DFT results

r2SCAN meta-GGA run on FeRhIrAl (F-43m) finished: volume-normalised absorption cross-section of a small spherical particle in water over 400–700 nm = 9.3 μm²/μm³, volume-normalised absorption cross-section of a small spherical particle in water over 700–1350 nm = 4.8 μm²/μm³
r2SCAN meta-GGA run on Ba2Ni5Si4 (C2/m) finished: atomic volume = 18.3 Å³/atom
r2SCAN meta-GGA run on Y3Cu3Ga8 (Immm) finished: width of the hyperbolic region = 0.00 eV, average interband dielectric loss factor ε″ over the 800–2500 nm band = 40
r2SCAN meta-GGA run on Na3Tb3ZrS8 (R-3m) finished: effective mass of electrons in the (001) plane = 0.59 m0, electron effective mass m_e* along the c direction = 1.8 m0
HSE06 hybrid DFT run on RbMnAuTe2 (Cmme) finished: calculated E_g^dir = 2.50 eV, calculated band-gap energy (incl. SOC) = 2.29 eV
r2SCAN meta-GGA run on V6Fe5Ru (Immm) finished: density of states at the Fermi level = 0.94 per eV per atom
r2SCAN meta-GGA run on TiRhCuZn (F-43m) finished: interband imaginary permittivity ε″ at 3 eV = 23, interband imaginary permittivity ε″ at 5 eV = 7.7
r2SCAN meta-GGA run on Hf2GaSb3 (P-4m2) finished: worst-axis resistivity scaling figure of merit ρ_0 × λ = 74.9 ×10⁻¹⁶ Ω m²
r2SCAN meta-GGA run on Cu3Ta7O19 (P6_3/m) finished: hole effective mass in the ab plane = 3.1 m0, hole eff. mass (c direction) = 8.1 m0
r2SCAN meta-GGA run on Au2B2Se3S (C2) finished: electron occupation of the 5d subshell per gold atom = 9.7, Au 5d-band center vs. VBM (occupied states) = -3.50 eV, electron occupation of the 2p subshell per boron atom = 2.3, electron occupation of the 4p subshell per selenium atom = 4.3, Se 4p-band center vs. VBM (occupied states) = -4.04 eV, electron occupation of the 3p subshell per sulfur atom = 4.4
r2SCAN meta-GGA run on LiCa2Si3 (Pnnm) finished: spectral reflectance R(λ) at 450 nm = 40 %, spectral reflectance R(λ) at 550 nm = 39 %, spectral reflectance R(λ) at 633 nm = 38 %, spectral reflectance R(λ) at 650 nm = 38 %
r2SCAN meta-GGA run on ordered Mg0.5Zn0.5ZrRh2 (R-3m) finished: ω_p = 3.13 eV, RMS Fermi velocity = 5.15 ×10⁵ m/s, ρλ = 27.9 ×10⁻¹⁶ Ω m², lowest plasma frequency ω_p = 3.12 eV, maximum plasma energy ħω_p = 3.14 eV, figure of merit ρλ along the optimal transport axis = 27.8 ×10⁻¹⁶ Ω m²
r2SCAN+rVV10 run on Tl3Ce2BiSe6 (C2/m) finished: electron effective mass along [10−1] = 0.15 m0, electron effective mass along an axis tilted 5 degrees from [101] = 0.50 m0, effective mass of electrons along the crystallographic b axis = 0.63 m0
r2SCAN shifted to the HSE06 gap run on Cs2Cu2P6O18·8H2O (P-1) finished: n(0) = 1.50, optical dielectric constant = 2.25, real refractive index (589 nm) = 1.51, long-wavelength Δn = 0.041, birefringence at 589 nm = 0.042, Abbe number = 91
r2SCAN meta-GGA run on CaPd6Ga4 (P-6m2) (remark: metallic, and in good metals electrons carry most of the heat) finished: B/G ratio = 2.80, P-wave velocity V_P = 4.74 km/s, shear wave velocity = 2.33 km/s, average sound speed v_avg = 2.62 km/s, Debye temperature (Θ_D) = 308 K, minimum lattice thermal conductivity = 0.81 W/(m·K)
r2SCAN meta-GGA run on Na2Cr2AsSe6 (C2/m) finished: Cr quadrupolar coupling magnitude = 3.20 MHz, highest nuclear quadrupole resonance frequency of chromium = 1.62 MHz, electric field gradient V_zz at As = -2.55 ×10²¹ V/m², asymmetry parameter of the electric field gradient at As = 0.20, As quadrupolar coupling magnitude = 19.2 MHz, highest nuclear quadrupole resonance frequency of arsenic = 9.65 MHz
HSE06 hybrid DFT run on Y4Ge3S12 (R3c) finished: calculated E_gap = 2.95 eV
r2SCAN meta-GGA run on Ba2InSnO6 (Fm-3m) finished: elastic constant C11 = 237 GPa, elastic constant C12 = 74.4 GPa, elastic constant C44 = 49.2 GPa
r2SCAN meta-GGA run on LiPbUS4 (Imma) finished: effective mass of electrons along the crystallographic b axis = 5.6 m0, electron effective mass m_e* along the c direction = 9.2 m0, electron effective mass along a = 14 m0
r2SCAN+U run on Cu2NiSnO4 (P2/m) finished: band gap pressure coefficient = 21.5 meV/GPa, calculated slope of E_g versus the natural logarithm of volume = -2.96 eV, calculated volume deformation potential of the minimum direct band gap = -2.91 eV, slope of ln(magnetic moment) vs. ln(volume) = 0.02, bulk modulus (K) = 138 GPa
r2SCAN meta-GGA run on ThNi2Sn2 (P4/nmm) finished: heat of formation = -0.53 eV/atom
r2SCAN meta-GGA run on Zr6Cu7Zn16 (Fm-3m) finished: shortest Cu–Zn distance = 2.45 angstrom, shortest Zr–Zn distance = 2.87 angstrom
r2SCAN+rVV10 run on Ca6RhSb2 (P-62m) finished: slope of ln(magnetic moment) vs. ln(volume) = 0.43, bulk modulus (K) = 41.9 GPa
r2SCAN+rVV10 run on HgNpGeI6 (P312) finished: valence-band separation E_v1 − E_v2 within the VBM spin channel = 0.14 eV